Simulation summary

Formula; Space group; Case; Functional; Remark; Result
electron-induced dipolar dissociation of gaseous SbOCl into Cl⁻ and SbO⁺; -; -; PBE0-D3(BJ)//ωB97X-D3(BJ); not checked against measurements; thermochemical threshold at 0 K 8.11 eV
H-transfer step from adsorbed CH3C(CH)O to the Rh(111) surface, CH3C(CH)O* → CH3C(C)O* + H*; -; -; rev-vdW-DF2; not checked against measurements; reaction energy with each species adsorbed separately 0.00 eV
gas-phase reaction SeH(vinyl) → Se + C2H4; -; -; transition-state theory on r²SCAN-D4//PBE0-D3(BJ); "not checked against measurements; the saddle lies below the separated products; the products need a change of spin"; "lg(k∞/s⁻¹) at T = 200 °C -4.9; lg(k∞/s⁻¹) at T = 300 °C -1.7; lg(k∞/s⁻¹) at T = 400 °C 0.6"
the reaction N(CH3)2* → CH3NCH2* + H* on Al-terminated γ-TiAl(110); -; -; r²SCAN+rVV10//rev-vdW-DF2; "not checked against measurements; the slab's lower magnetic state isn't used"; reaction energy with each species adsorbed separately 0.04 eV
interstitial oxygen in an m-HfO2(010) stack contacted on both sides by W(110) electrodes; -; 1.7 angstrom from the electrode's outer atomic plane at interface no. 1, 9.4×10¹³ per square centimetre; PBEsol; "one site in one model; only its sign was checked against measurements"; shift of the metal/oxide barrier for electrons (positive toward higher effective work function) 0.07 eV
a-InGaZnO4 cooled at a rate of 270 × 10¹² K/s; -; O atom (bonded to 1 In, 1 Ga and 1 Zn at 1.83 to 2.09 Å), defect-free, melt-quenched sample 8; r²SCAN; "such values missed their lab check; a learned potential made the glass"; "¹⁷O NMR quadrupolar coupling parameter C_Q 5.21 MHz; quadrupolar asymmetry parameter ηQ 0.28"
amorphous Si3N4 surface with 4.3 NH2 nm⁻² and 4.3 NH nm⁻²; -; reaction N-H* + Hf(NEtMe)4 → N-Hf(NEtMe)3* + HNEtMe (Hf(NEtMe)4 = tetrakis(ethylmethylamido)hafnium), 2.33 nm² supercell, gas pressure 10 Pa; transition-state theory on ωB97M-V//r²SCAN+rVV10; "r2SCAN+rVV10 missed its lab check on sticking probabilities; its edge-sharing tetrahedra may be unusually reactive; one patch of a glass that a learned potential made; the slab has a lower form"; "Arrhenius activation energy of the reaction from the adsorbed state at 250 °C 0.49 eV; lg(k/s⁻¹) for the reaction starting from the adsorbed state, 250 °C 7.8; lg(k_rev/s⁻¹), T = 250 °C 7.8; log10 γ (γ = reaction probability per collision) at 250 °C -1.3"
single O-for-Ir substitution in the uppermost atomic plane of Ir(111); -; O does not stay on-site when relaxed; r²SCAN+rVV10 on rescaled rev-vdW-DF2 geometries; the same calculation in rev-vdW-DF2 missed its lab check on pure metals; "substitution energy ΔE_sub (O reservoir: H2O gas minus H2, Ir reservoir: solid Ir) 2.00 eV; ΔE_seg (this site minus the equivalent site at 4.4 Å depth) -2.23 eV"
amorphous Ga-Zn-O with Ga:Zn = 2:1; -; "O atom (bonded to 2 Ga and 1 Zn; 2.70 Å from the defect) at an O vacancy holding one H (charge -1; as H on metal; the missing O was bonded to 2 Ga and 1 Zn; nearest metals Ga at 1.3 Å, Ga at 2.0 Å, Zn at 2.1 Å, Ga at 3.1 Å and Ga at 3.3 Å)"; r²SCAN; "not checked against measurements; a learned potential made the glass; metals trap two of the electrons, and in HSE06 such forms are almost never as stable as charge +1; without the cell's charged background, about 0.2 eV higher per unit of positive charge; with the core hole its sign may differ"; "initial-state O 1s core-level binding energy shift relative to the O average in the defect-free film -0.12 eV; change in the atom's initial-state O 1s binding energy on introducing the defect -0.13 eV"
rutile TiO2 with 2 Sc for Ti and 2 interstitial Li in 8 formula units; -; lowest arrangement found, stress-free, space group C2; r²SCAN+rVV10; not checked against measurements; "fraction of O character at the top of the valence band 0.98; fractional contribution of titanium to the conduction band edge 0.91; fractional contribution of oxygen to the conduction band edge 0.06"
a free-standing (100) film of 6 cation layers cut from polar orthorhombic (Pca21) Hf0.5Zr0.5O2; -; polar axis c, Hf and Zr in alternate planes, at +1.5% biaxial strain, bare; r²SCAN on r²SCAN+rVV10 geometries; "not checked against measurements; it may have no barrier to the lower form; only metastable"; "surface energy σ (mean of both faces, relative to the equally strained crystal) 1.6 J/m^2; energy difference ΔE relative to the undeformed monoclinic (P21/c) bulk crystal 502.8 meV per cation; difference in vacuum energy level, positively poled face minus negatively poled face -0.17 eV"
HfSiO4; I41/amd; vacancy of Si, charge -2, spin 1, about C2 symmetry, nucleus: Hf with 8 O at 1.93 to 2.37 Å, 4.42 Å from the atom with the most spin, mean of 2 alike; PBEsol on HSE06 geometries; this charge is never the stable one; Voronoi spin population of the atom 0.005 electrons
Al(N(CH3)2)(Me-amd) adsorbed on Al/Co-terminated CoAl(110); -; Me-amd: N,N'-dimethylacetamidinate; rev-vdW-DF2; -; "smallest bond length between Al of the adsorbate and Co of the surface 2.31 Å; shortest bond from adsorbate Al to surface Al 2.81 Å; smallest bond length between N of the adsorbate and Al of the surface 2.08 Å; longest Al-N bond length in the adsorbate 1.95 Å; longest C-N bond length in the adsorbate 1.48 Å; adsorbate Al–C bond length 2.35 Å"
interstitial H near the interface in model 2 of a-SiO2 on a-InGaZnO4; -; depth of 0.6 Å in amorphous InGaZnO4 from interface 1, 1 O neighbor(s) in charge state +1, 1 In and 1 Zn neighbor(s) in charge state -1; HISS; "one site in one model; shallow levels aren't counted; includes a wider rearrangement of the stack"; Fermi-level-independent charge state in the band gap of amorphous InGaZnO4 1 e
gas-phase dissociative ionization e⁻ + GeMe3(NHtBu) → GeMe3 + NHtBu⁺ (rearranged) + 2 e⁻; -; -; PBE0-D3(BJ)//ωB97X-D3(BJ); not checked against measurements; thermochemical threshold at 0 K 8.31 eV
hydrogen interstitial (H_i) in a-In-Ga-Zn-O with In:Ga:Zn = 1:2:1; -; averaged over sites; HSE06 (relaxed in HSE06); "a learned potential made the glass; not checked against measurements; only 14 of 32 sites gave a value; in r2SCAN it would probably ionise first at some sites; a larger cell would probably lower r2SCAN's barrier at some sites"; easiest single-hop barrier for conversion of metal-bound hydrogen to hydroxyl, charge state -1 1.19 eV